According to DD-r²SCAN + one-dimensional multiphonon theory with HSE06 coupling, Au incorporated on the Hf sublattice (AuHf) in m-HfO2 (overall spin moment 0 μB when the defect charge is -3, 1 μB when it is -4) (remark: it has rearranged away from the named sites; one charge is never the lowest (negative U); the repulsion is overstated; such values missed their lab check badly, and real capture can be far faster) has a direct multiphonon capture cross-section at 300 K (electron capture at charge -3) of 1.4e-22 cm².
According to r²SCAN + one-dimensional multiphonon theory with HSE06 coupling, antisite Si on the C sublattice (SiC) in 4H-SiC (quasi-cubic C site, spin moment 1 μB in charge state +1 and 0 μB in charge state 0) (remark: near or past the s-wave limit, so it only shows fast capture; such values missed their lab check badly, and real capture can be far faster) has a direct multiphonon capture cross-section at 300 K (hole capture at charge 0) of 1.5e-14 cm².